Calculated properties

According to HSE06, hexagonal SiC (P-6m2, No. 187) has a calculated Eg^dir of 2.818 eV. Experimentally, SiC (cubic, F-43m) has a smallest direct gap of 6.0 eV (300 K). At the r2SCAN level, orthorhombic Ga2Al3P4As (Imm2, No. 44) shows a calculated Eg^dir of 1.878 eV.